InGaAl2P4 in I-42m, Sn substituting for Al, 1 in 16 | MS0 (remark: doubtful: it includes the strain energy of another functional's geometry) | substitution energy 2.85 eV
FrPbBi in #44 | PBEsol | average volume per atom 41.0 Å3/atom
Mg3N2 in #167, (11-20) facet, 8.1 Å thick | LDA (remark: doubtful: it includes the strain energy of another functional's geometry) | E_surf 1.91 J/m^2
HfMoAs in #157, substitutional Ga on the As site (Ga_As) (9-fold site), 1 in every 9 substituted | r2SCAN | lattice parameter a 7.110 Å | lattice parameter c 3.464 Å | avg. dopant–NN distance (9 neighbors) 2.763 Å | atomic volume change ΔΩ/Ω0 0.338 %